First-principles data

Cu3Si2 (R-3m) by PBEsol -> lowest optical phonon at the zone centre (negative if imaginary) 89.45 cm⁻¹
In3ZrHf2 (Cmmm, #65) by optB88-vdW (remark: doubtful: it includes the strain energy of another functional's geometry) -> formation energy -0.24 eV/atom
LaSeO (Cmce) by vdW-DF2 (remark: doubtful: it includes the strain energy of another functional's geometry) -> formation energy -2.74 eV/atom
MnGaSn (I4/mmm), (001) surface, 18.3 Å film by r²SCAN -> density of states within about 0.2 eV of the Fermi level 0.454 states/eV per atom, spin polarisation near the Fermi level -23.76 %, largest spin moment on one atom 3.813 μB
Ti3Ir2Pd (P4/mmm) by LDA (remark: doubtful: it includes the strain energy of another functional's geometry) -> formation energy -0.78 eV/atom
CaRuCuSi2, (100) film, about 8 Å thick, with Sr for the outermost Ca by HSE06 -> work function 3.56 eV
U4SbPN4 (Cmmm, #65) by SevenNet-l3i5 (machine-learned potential) -> bulk modulus 104 GPa
GaAg2 (P-62m, #189) by PBEsol -> density of states within about 0.4 eV of the Fermi level 0.311 states/eV per atom
CsRbPdS2 (Imm2) by r²SCAN -> mean electron effective mass 1.09 m_e
HfNb2Si2C5 (Cm) by r²SCAN+rVV10+SOC -> density of states within about 0.4 eV of the Fermi level 0.315 states/eV per atom
Ag2S3 (Fdd2) by HISS -> calculated smallest direct gap 2.480 eV
Al6MoTi (P4/mmm, #123), neutral missing Ti atom, 32-atom cell, from the pure elements by LDA (remark: doubtful: it includes the strain energy of another functional's geometry) -> formation energy 3.02 eV